BaTlSb(101̄0) slab in P6₃mc, t_film = 12.6 Å / HISS+SOC / computed band gap: 0.48 eV
HfNi₄Ga₃ in P4/mmm / TM / volume: 12.7 Å³ per atom
La₂Y₃(0001) slab in R3̄m, t_film = 14.5 Å / vdW-DF2 / density of states within about 0.2 eV of the Fermi level: 2.089 states/eV per atom
BSe in R3m, two-dimensional crystal, 4L / PBEsol+D3(BJ) / mean electron effective mass: 0.30 electron masses
TaSnS2Se2 in P-3m1, Sb substituting for S, 1 in 8 / r²SCAN+D3(BJ) / lattice constant a: 3.594 Å / lattice constant c: 12.34 Å / mean distance from the doped site to its 3 nearest neighbours: 2.842 Å / change in volume per atom: 2.545 %
In₂PAs in Pmm2, neutral In(P) (site 2 of 3), 32-atom supercell / DFT (PBEsol) (remark: doubtful: the moment doesn't fit the electron count, so bands are partly filled on this k-mesh) / net spin moment of the cell: 1.341 μB / largest spin moment on one atom: 0.178 μB
MgZr₃Pt₂PdAl₂(010) slab in Amm2, t_film = 18.6 Å / r²SCAN+SOC / work function: 3.88 eV
PbCdSeTe in P1 / HSEsol / computed widest gap near the Fermi level: 0.779 eV / computed gap between filled and empty levels: 0.779 eV